First-principles data

GGA-PBEsol run on Mo1 Ni2 Ru2 (110) surface in #107, 5.5 Å thick film finished: density of states within about 0.2 eV of the Fermi energy = 1.314 states/eV per atom
HSE run on alpha-AgGaO₂ in #166, vanadium incorporated on the silver sublattice, 1 of 7 replaced finished: theoretical gap between the highest occupied and lowest unoccupied levels = 0.240 eV, M_tot per cell = 2 Bohr magnetons, largest atomic spin magnetic moment = 1.907 Bohr magnetons